[DFT-r2SCAN] La2Si2As2P3H (P21): bulk elastic modulus = 66 GPa
[DFT-r2SCAN] CaMg5Pd (Cmcm): bulk elastic modulus = 44 GPa